Q: What does DFT-r2SCAN give for Al on W's site in a stack of monoclinic HfO2(010) between W(110) electrodes with 5.6 more O per nm² (at interface 1, in the electrode monolayer next to the oxide, with 1 O–defect and 10 W–defect bonds, 9.4×10¹³ cm⁻²) (remark: one site in one model)?
A: The shortest bond length of the Al atom, to O is 1.87 Å and the qB(Al), the net Bader charge is 1.59 e.

Task: estimate the PBE0-D3(BJ) result for the gas-phase reaction SiEt4 + H2O → SiEt3(OH) + C2H6.
Answer: reaction enthalpy change, ΔH_rxn (298 K) -95.7 kJ mol⁻¹ and reaction entropy at 298 K and 1 bar 24 J/(mol K)